DFT results

At the PET-OMat-S (machine-learned potential) level, the (110) surface of zinc-blende CdTe in F-43m (9.1 Å film) shows a surface energy σ of 0.19 J/m2.
At the LDA level, the (100) surface of TiNbO4 in Cmmm (13.2 Å film) (remark: doubtful: it includes the strain energy of another functional's geometry) shows a surface energy σ of 1.04 J/m2.
At the PBE level, the (10$\bar{1}$0) PtCuSn$_{2}$ surface in P$\bar{3}$m1 (7.1 Å slab) (remark: doubtful: it includes the strain energy of another functional's geometry) shows a surface energy σ of 0.86 J/m2.
According to r2SCAN, the (11$\bar{2}$0) Cd$_{4}$As$_{2}$S surface in P3m1 (4.4 Å slab) (remark: doubtful: it includes the strain energy of another functional's geometry) has a surface energy σ of 0.24 J/m2.
At the MACE-MPA-0 (machine-learned potential) level, the (10$\bar{1}$0) Sc$_{2}$VN$_{3}$ surface in P$\bar{3}$m1 (5.2 Å slab) shows a surface energy σ of 1.94 J/m2.
As measured, the (110) surface of InP (F-43m) has a surface energy of 0.86 J/m² (single crystal, (110) face, indentation bend fracture). According to PBEsol, the (110) zincblende InP surface in F$\bar{4}$3m (10.4 Å slab) has a surface energy σ of 0.69 J/m2.
At the r2SCAN+rVV10 level, the (110) B2 CoGa surface (12.2 Å slab) (remark: doubtful: it includes the strain energy of another functional's geometry) shows a surface energy σ of 2.00 J/m2.
According to MEAM (force field), the (101) L10 TiAl surface (11.5 Å slab) has a surface energy σ of 1.49 J/m2.
At the PBE+D3(BJ) level, the (100) surface of NaZnP in P4/nmm (10.0 Å film) (remark: doubtful: it includes the strain energy of another functional's geometry) shows a surface energy σ of 0.84 J/m2.
According to PBE, the (100) Ag$_{2}$CuSn surface in Pmmn (7.1 Å slab) has a surface energy σ of 0.64 J/m2.
At the PBEsol level, the (100) surface of Sc3AlN4 in I4/mmm (4.4 Å film) shows a surface energy σ of 1.18 J/m2.
According to LDA, the (001) Sc$_{4}$InN$_{5}$ surface in I4/m (4.5 Å slab) (remark: doubtful: it includes the strain energy of another functional's geometry) has a surface energy σ of 1.37 J/m2.
According to r2SCAN, the (001) B1 AgCl surface (16.9 Å slab) (remark: doubtful: it includes the strain energy of another functional's geometry) has a surface energy σ of 0.24 J/m2.
According to PET-OMAD-S (machine-learned potential), the (10$\bar{1}$1) SnSb$_{2}$S$_{2}$Te$_{2}$ surface in R$\bar{3}$m (3.5 Å slab) has a surface energy σ of 0.41 J/m2.
According to PET-MAD-S 1.6+D3(BJ) (machine-learned potential), the (11-20) surface of GaAl4P4As in R3m (7.8 Å film) has a surface energy σ of 1.08 J/m2.
At the PBEsol level, the (100) surface of HfZr2Ti3N6 in C2/m (4.7 Å film) shows a surface energy σ of 2.85 J/m2.
At the revPBE+D3(BJ) level, the (11$\bar{2}$0) Al$_{2}$PAs surface in R3m (4.0 Å slab) (remark: doubtful: it includes the strain energy of another functional's geometry) shows a surface energy σ of 0.99 J/m2.
At the MACE-MPA-0+D3(BJ) (machine-learned potential) level, the (100) Li$_{3}$AgCl$_{3}$Br surface in I4mm (5.2 Å slab) shows a surface energy σ of 0.31 J/m2.
According to optB86b-vdW, the (001) MoFe$_{2}$B$_{4}$ surface in Immm (18.8 Å slab) (remark: doubtful: it includes the strain energy of another functional's geometry) has a surface energy σ of 2.83 J/m2.
At the PBE+U level, the (0001) hexagonal ZnTiO$_{3}$ surface (18.4 Å slab) (remark: doubtful: it includes the strain energy of another functional's geometry) shows a surface energy σ of 0.76 J/m2.
At the PET-OMAD-S (machine-learned potential) level, the (010) Ta$_{2}$NbP$_{3}$ surface in Amm2 (6.6 Å slab) (remark: doubtful: the cells may differ in a second way, such as a distortion that only some of them made, so their differences needn't come from the stated change) shows a surface energy σ of 2.43 J/m2.
According to LDA, the (110) Ti$_{3}$MoCo$_{2}$ surface in Fmm2 (4.3 Å slab) (remark: doubtful: it includes the strain energy of another functional's geometry) has a surface energy σ of 2.51 J/m2.
At the r2SCAN level, the (110) PtAgCu$_{2}$ surface in Pmm2 (4.4 Å slab) shows a surface energy σ of 1.35 J/m2.
According to PET-OMat-S (machine-learned potential), the (11$\bar{2}$0) Ni$_{4}$InSb surface in P$\bar{6}$m2 (6.4 Å slab) has a surface energy σ of 1.02 J/m2.
At the MACE-MPA-0+D3(BJ) (machine-learned potential) level, the (001) SnS$_{2}$ surface in Fd$\bar{3}$m (5.2 Å slab) shows a surface energy σ of 0.55 J/m2.
At the PBEsol level, the (010) Y$_{2}$HfGeO$_{7}$ surface in Cm (9.3 Å slab) shows a surface energy σ of 1.24 J/m2.
According to PET-OMAD-S (machine-learned potential), the (100) CoNi$_{2}$Si$_{6}$ surface in I4/mmm (7.6 Å slab) has a surface energy σ of 1.60 J/m2.
According to MACE-MPA-0 (machine-learned potential), the (010) PdNiSi$_{2}$ surface in Pmc2$_{1}$ (11.7 Å slab) has a surface energy σ of 1.66 J/m2.
According to PBE, the (11$\bar{2}$0) CaCuP surface in P6$_{3}$/mmc (4.0 Å slab) has a surface energy σ of 1.01 J/m2.
When Al2O3 (phase not stated) is measured, the mean surface energy is 0.9 J/m². At the PET-OMat-S (machine-learned potential) level, the (100) theta-Al$_{2}$O$_{3}$ surface (11.6 Å slab) shows a surface energy σ of 0.62 J/m2.
At the r2SCAN+rVV10 level, the (10-10) surface of D019 MoCo3 in P63/mmc (4.4 Å film) (remark: doubtful: it includes the strain energy of another functional's geometry) shows a surface energy σ of 2.98 J/m2.
At the PBEsol level, the (0001) TaNb$_{2}$Ru$_{9}$ surface in P$\bar{3}$m1 (6.7 Å slab) shows a surface energy σ of 2.68 J/m2.